1. Mg on the Ni site at the Σ3 (111)[1-10] symmetric tilt grain boundary of CsCl-type NiAl, 3.52 at/nm² of solute: r²SCAN + Landauer transport (remark: this method missed its lab check on pure metals' clean boundaries; the solute changed the boundary's structure; may not be converged) added area-specific resistance vs. the undoped boundary 0.198 fΩ m², RA product 0.897 fΩ m², 1 − T̄ (T̄ = mean electron transmission probability) 49.2 %, ballistic Landauer conductance per unit area 0.5488 ×10¹⁵ S/m²